According to r²SCAN+rVV10, a vacuum-separated Hf$_{0.5}$Zr$_{0.5}$O$_{2}$ (101) slab containing 8 cation planes and constructed from the non-centrosymmetric orthorhombic structure (space group Pca2_1) (polar axis c, Hf and Zr in alternate planes, with 1 × (O replaced by N on the positive face and H⁺ added on the negative face) per 37 Å² cell) (remark: not checked against measurements) has a mean bond length of N bound to 4 cations (inside the film) of 2.13 Å and a mean Bader charge of N bound to 4 cations (inside the film) of -1.67 e.